Computed values

With ωB97M-V/SMD//B3LYP-D4 with 12 explicit outer waters, we obtain for aqueous [FeI2(H2O)4]⁺ (octahedral, sextet) a total IAO charge on the outer water molecules of 0.49 e.

With ωB97M-V/SMD//B3LYP-D4 with 12 explicit outer waters, we obtain for aqueous-phase [Bi(C2H3O2)(OH)(H2O)4]+ (pentagonal pyramidal, singlet, ligand bound by 1 carboxyl O; ligand, in any protonation state: acetate) a total IAO charge on the outer water molecules of 0.23 e.

Calculations on aqueous [Ir(CH3N5)(OH)(H2O)4]²⁺ (octahedral, singlet, ligand bound by 1 ring N, protonated at ring N; ligand, in any protonation state: 5-aminotetrazolate) with ωB97M-V/SMD//B3LYP-D4 with 12 explicit outer waters (remark: a structure keeps a stray imaginary mode) yield a total IAO charge on the outer water molecules of 0.60 e.

Calculations on [Ru(NH3)3(H2O)4]⁴⁺(aq) (capped trigonal prismatic, singlet) with ωB97M-V/SMD//B3LYP-D4 with 12 explicit outer waters yield a total IAO charge on the outer water molecules of 0.98 e.

Calculations on the neutral complex [Sn(C2H4NO2)2(OH)2] in water (octahedral, singlet, ligand bound by 2 amine N and 2 carboxyl O; ligand, in any protonation state: glycinate) with ωB97M-V/SMD//B3LYP-D4 with 12 explicit outer waters yield a total IAO charge on the outer water molecules of -0.11 e.

With ωB97M-V/SMD//B3LYP-D4 with 12 explicit outer waters, we obtain for aqueous-phase [Co(C5H7O2)(OH)(H2O)3]+ (octahedral, singlet, ligand bound by 2 carbonyl O; ligand, in any protonation state: acetylacetonate) a total IAO charge on the outer water molecules of 0.26 e.

Calculations on aqueous [LaF2(OH)(H2O)4] (capped octahedral, singlet) with ωB97M-V/SMD//B3LYP-D4 with 12 explicit outer waters yield a total IAO charge on the outer water molecules of -0.18 e.

With ωB97M-V/SMD//B3LYP-D4 with 12 explicit outer waters, we obtain for aqueous [Pd(C2H4NO2)(OH)(H2O)] (square planar, singlet, ligand bound by 1 amine N and 1 carboxyl O; ligand, in any protonation state: glycinate) a total IAO charge on the outer water molecules of -0.09 e.